DFT results

## Al3Zr (I4/mmm), D023 structure
r²SCAN + defect scattering theory results
remark: not checked against measurements
residual resistivity per at.% excess Al in the dilute limit, with Zr vacancies as the compensating defect: 59.9 micro-ohm cm